First-principles data

When gaseous SiH2BrI (name: bromoiodosilane) is calculated with B2GP-PLYP-D3(BJ)//ωB97X-D3(BJ), the vertical ionisation energy (VIE) is 9.86 eV and the adiabatic IP is 9.61 eV. We ran ωB97M-V//ωB97X-D3(BJ) on gaseous SiH2(OtBu) (name: (tert-butoxo)dihydridosilicon) (remark: not checked against measurements) and found that its vertical ionisation energy (VIE) is 7.60 eV, its adiabatic IP is 6.54 eV, its electron affinity at the fixed neutral geometry is 0.52 eV, its adiabatic electron affinity is 1.32 eV and its anion VDE is 1.96 eV. We ran r²SCAN-D4//ωB97X-D3(BJ) on gaseous RuI2(CO)2 (name: dicarbonyldiiodoruthenium) (remark: not checked against measurements) and found that its vertical ionisation energy (VIE) is 8.31 eV, its adiabatic IP is 8.37 eV and its adiabatic electron affinity is 3.00 eV. We ran r²SCAN-D4//ωB97X-D3(BJ) on gaseous WF3Cl2 (name: dichlorotrifluorotungsten) (remark: not checked against measurements) and found that its vertical ionisation energy (VIE) is 8.84 eV, its adiabatic IP is 8.45 eV, its electron affinity at the fixed neutral geometry is 1.95 eV, its adiabatic electron affinity is 2.65 eV and its anion VDE is 3.09 eV. We ran r²SCAN-D4//ωB97X-D3(BJ) on gaseous Si(NCO)2 (name: bis(isocyanato)silicon) (remark: not checked against measurements) and found that its vertical ionisation energy (VIE) is 9.28 eV, its adiabatic IP is 8.85 eV, its electron affinity at the fixed neutral geometry is 1.12 eV, its adiabatic electron affinity is 1.37 eV and its anion VDE is 1.62 eV. When gaseous ZrMeF2 (name: difluoro(methyl)zirconium) is calculated with PBE0-D3(BJ)//ωB97X-D3(BJ) (remark: not checked against measurements), the vertical ionisation energy (VIE) is 7.60 eV, the adiabatic IP is 7.25 eV, the electron affinity at the fixed neutral geometry is 0.64 eV, the adiabatic electron affinity is 0.69 eV and the anion VDE is 0.75 eV. When gaseous SnH3Me (name: trihydrido(methyl)tin) is calculated with B2GP-PLYP-D3(BJ)//ωB97X-D3(BJ) (remark: not checked against measurements), the vertical ionisation energy (VIE) is 10.58 eV and the adiabatic IP is 9.44 eV. We ran PBE0-D3(BJ)//ωB97X-D3(BJ) on gaseous EtNH2 (name: ethylamine) and found that its vertical ionisation energy (VIE) is 9.32 eV and its adiabatic IP is 8.58 eV. We ran B2GP-PLYP-D3(BJ)//ωB97X-D3(BJ) on gaseous GeMe2(iPr) (name: isopropyldimethylgermanium) (remark: not checked against measurements) and found that its vertical ionisation energy (VIE) is 7.06 eV, its adiabatic IP is 6.14 eV, its electron affinity at the fixed neutral geometry is 0.52 eV, its adiabatic electron affinity is 1.26 eV and its anion VDE is 1.76 eV. We ran B2GP-PLYP-D3(BJ)//ωB97X-D3(BJ) on gaseous CrOF3 (name: trifluorooxochromium) (remark: not checked against measurements; the double hybrid and the other functionals disagree; spin-contaminated) and found that its vertical ionisation energy (VIE) is 8.71 eV, its adiabatic IP is 8.67 eV, its electron affinity at the fixed neutral geometry is 4.13 eV and its adiabatic electron affinity is 4.84 eV. We ran CCSD(T)//ωB97X-D3(BJ) on gaseous RhCp (name: (cyclopentadienyl)rhodium) (remark: not checked against measurements) and found that its vertical ionisation energy (VIE) is 6.61 eV, its adiabatic IP is 6.45 eV, its electron affinity at the fixed neutral geometry is 0.74 eV, its adiabatic electron affinity is 0.76 eV and its anion VDE is 0.80 eV. When gaseous Hf(SH)2 (name: bis(sulfanyl)hafnium) is calculated with CCSD(T)//ωB97X-D3(BJ) (remark: not checked against measurements), the vertical ionisation energy (VIE) is 7.66 eV, the adiabatic IP is 7.27 eV, the electron affinity at the fixed neutral geometry is 1.04 eV, the adiabatic electron affinity is 1.16 eV and the anion VDE is 1.21 eV. We ran r²SCAN-D4//ωB97X-D3(BJ) on gaseous InCpMe (name: (cyclopentadienyl)(methyl)indium) (remark: not checked against measurements) and found that its vertical ionisation energy (VIE) is 6.57 eV, its adiabatic IP is 5.98 eV, its electron affinity at the fixed neutral geometry is 0.90 eV, its adiabatic electron affinity (AEA) for forming the rearranged anion is 1.68 eV and its vertical photodetachment energy of the anion in its rearranged form is 2.28 eV. We ran CCSD(T)//ωB97X-D3(BJ) on gaseous Mo(OEt) (name: ethoxomolybdenum) (remark: not checked against measurements) and found that its vertical ionisation energy (VIE) is 7.32 eV, its adiabatic IP is 6.99 eV, its electron affinity at the fixed neutral geometry is 0.74 eV, its adiabatic electron affinity is 0.81 eV and its anion VDE is 0.83 eV. We ran PBE0-D3(BJ)//ωB97X-D3(BJ) on gaseous NHF2 (name: difluoroamine) and found that its vertical ionisation energy (VIE) is 12.11 eV. We ran ωB97M-V//ωB97X-D3(BJ) on gaseous As(CF3)2 (name: bis(trifluoromethyl)arsenic) (remark: not checked against measurements) and found that its vertical ionisation energy (VIE) is 10.14 eV, its adiabatic ionization energy (AIE) including structural rearrangement of the cation is 8.94 eV, its electron affinity at the fixed neutral geometry is 2.36 eV, its adiabatic electron affinity is 2.59 eV and its anion VDE is 2.77 eV. When gaseous P2H4 (name: diphosphane) is calculated with PBE0-D3(BJ)//ωB97X-D3(BJ), the vertical ionisation energy (VIE) is 9.60 eV. We ran PBE0-D3(BJ)//ωB97X-D3(BJ) on gaseous InH3(py) (name: trihydrido(pyridine)indium) (remark: not checked against measurements) and found that its vertical ionisation energy (VIE) is 9.02 eV, its adiabatic ionisation energy (cation relaxes to weakly associated fragments) is 7.21 eV, its electron affinity at the fixed neutral geometry is 0.23 eV, its adiabatic electron affinity is 0.65 eV and its anion VDE is 0.92 eV. We ran ωB97M-V//ωB97X-D3(BJ) on gaseous Ge(SiH3)4 (name: tetrakis(silyl)germane) and found that its vertical ionisation energy (VIE) is 9.52 eV. We ran r²SCAN-D4//ωB97X-D3(BJ) on gaseous ReS3 (name: rhenium trisulfide) (remark: not checked against measurements) and found that its vertical ionisation energy (VIE) is 9.27 eV, its adiabatic IP is 9.16 eV, its electron affinity at the fixed neutral geometry is 3.04 eV, its adiabatic electron affinity is 3.22 eV and its anion VDE is 3.27 eV. When gaseous ZrCp2Me2 (name: bis(cyclopentadienyl)dimethylzirconium) is calculated with ωB97M-V//ωB97X-D3(BJ) (remark: not checked against measurements), the vertical ionisation energy (VIE) is 8.58 eV, the adiabatic IP is 7.70 eV, the adiabatic electron affinity is 0.18 eV and the anion VDE is 0.38 eV. We ran PBE0-D3(BJ)//ωB97X-D3(BJ) on gaseous LaOF (name: fluorooxolanthanum) (remark: not checked against measurements) and found that its vertical ionisation energy (VIE) is 8.81 eV, its adiabatic IP is 8.45 eV and its electron affinity at the fixed neutral geometry is 0.87 eV. When gaseous MnOCl2 (name: dichlorooxomanganese) is calculated with r²SCAN-D4//ωB97X-D3(BJ) (remark: not checked against measurements), the vertical ionisation energy (VIE) is 10.26 eV, the adiabatic ionization energy (AIE) including structural rearrangement of the cation is 10.69 eV, the electron affinity at the fixed neutral geometry is 2.47 eV, the adiabatic electron affinity is 2.91 eV and the anion VDE is 3.86 eV. When gaseous Nb(NH2) (name: amidoniobium) is calculated with r²SCAN-D4//ωB97X-D3(BJ) (remark: not checked against measurements), the vertical ionisation energy (VIE) is 6.77 eV, the adiabatic IP is 6.75 eV, the electron affinity at the fixed neutral geometry is 0.35 eV, the adiabatic electron affinity is 0.36 eV and the anion VDE is 0.37 eV. We ran ωB97M-V//ωB97X-D3(BJ) on gaseous GeEtCl (name: chloro(ethyl)germanium) (remark: not checked against measurements) and found that its vertical ionisation energy (VIE) is 8.83 eV, its adiabatic IP is 8.46 eV, its electron affinity at the fixed neutral geometry is 0.80 eV, its adiabatic electron affinity is 1.03 eV and its anion VDE is 1.17 eV. When gaseous InH2(PH3) (name: dihydrido(phosphine)indium) is calculated with CCSD(T)//ωB97X-D3(BJ) (remark: not checked against measurements), the vertical ionisation energy (VIE) is 6.65 eV, the adiabatic IP is 5.84 eV, the electron affinity at the fixed neutral geometry is 0.69 eV, the adiabatic electron affinity is 1.24 eV and the anion VDE is 1.73 eV. We ran ωB97M-V//ωB97X-D3(BJ) on gaseous GeH(NMe2)2 (name: bis(dimethylamido)hydridogermanium) (remark: not checked against measurements) and found that its vertical ionisation energy (VIE) is 6.77 eV, its adiabatic IP is 5.85 eV, its electron affinity at the fixed neutral geometry is 0.77 eV, its adiabatic electron affinity is 1.69 eV and its anion VDE is 2.62 eV. When gaseous GeMe3(tBu) (name: (tert-butyl)trimethylgermane) is calculated with r²SCAN-D4//ωB97X-D3(BJ) (remark: not checked against measurements), the vertical ionisation energy (VIE) is 8.62 eV and the adiabatic IP is 7.70 eV. We ran PBE0-D3(BJ)//ωB97X-D3(BJ) on gaseous CCl (name: chloromethylidyne radical) (remark: not checked against measurements) and found that its vertical ionisation energy (VIE) is 9.29 eV, its electron affinity at the fixed neutral geometry is 0.99 eV and its anion VDE is 1.67 eV. When gaseous Mo(NH3) (name: amminemolybdenum) is calculated with CCSD(T)//ωB97X-D3(BJ) (remark: not checked against measurements; a ground state's spin is unsure), the vertical ionisation energy (VIE) is 5.61 eV, the adiabatic IP is 5.40 eV and the electron affinity at the fixed neutral geometry is 0.42 eV. We ran ωB97M-V//ωB97X-D3(BJ) on gaseous InMe3(NMe3) (name: trimethyl(trimethylamine)indium) (remark: not checked against measurements) and found that its vertical ionisation energy (VIE) is 8.42 eV and its adiabatic IP is 7.40 eV. We ran ωB97M-V//ωB97X-D3(BJ) on gaseous BMe2(SiCl3) (name: dimethyl(trichlorosilyl)borane) (remark: not checked against measurements) and found that its vertical ionisation energy (VIE) is 10.05 eV, its adiabatic IP is 9.16 eV, its electron affinity at the fixed neutral geometry is 0.33 eV, its adiabatic electron affinity is 0.99 eV and its anion VDE is 1.50 eV.